DFT results

CaMgAg (#62) / PBE / density ρ: 3.77 g/cc / energy relative to the most stable decomposition products: -49 meV/atom / cohesive energy per atom: 2.28 eV/atom / density of states at the Fermi level: 0.54 per eV per atom
strontium zirconium selenide (SrZrSe3) (#62) / r2SCAN+D3 / heat of formation: -1.91 eV/atom
Rb3Mo2I9 (#160) / r2SCAN+rVV10 / heat of formation: -0.93 eV/atom
sodium magnesium trifluoride (NaMgF3) (#221) / HSE06 / theoretical E_gap: 8.35 eV
TbAuCd (#189) / PBE (remark: 4f moments left out) / magnetic moment: 0.00 μB/atom
RbCrF4 (#127) / r2SCAN / magnetic moment: 0.00 μB/atom
SrCaCrTcO6 (#4) / r2SCAN / max. atomic moment: 2.20 μ_B / μ_0M_s: 0.10 T / magnitude of the spin polarization at the Fermi level: 100 % / energy by which FM order is favored over the best competing order: -137 meV per magnetic atom
Ti4Mn4H (#123) / r2SCAN / magnetic moment: 0.53 μB/atom
lutetium orthotantalate (LuTaO4) (#88), start: r²SCAN / GW (G0W0@r2SCAN) / theoretical E_gap: 6.58 eV
MnPd3O8 (R-3m) / r2SCAN / heat of formation: -0.79 eV/atom
magnesium monosulfide (MgS) (#136) / PBE / magnetic moment: 0.00 μB/atom
Na2Fe(SO4)2 (#5) / r2SCAN / max. atomic moment: 3.49 μ_B / μ_0M_s: 0.00 T / energy by which FM order is favored over the best competing order: -3 meV per magnetic atom
LiBeAsO3 (P-1) / HSE06 / magnetic moment: 0.00 μB/atom
KBiF4 (#11) / HSE06 / theoretical smallest direct gap: 6.52 eV
La2Be2TiO7 (#4) / DD-r2SCANH with spin-orbit coupling / theoretical E_gap: 6.49 eV
dicesium hexachloroiridate (Cs2IrCl6) (#139) / r2SCAN+rVV10 / density ρ: 4.30 g/cc / energy relative to the most stable decomposition products: -103 meV/atom / cohesive energy per atom: 3.45 eV/atom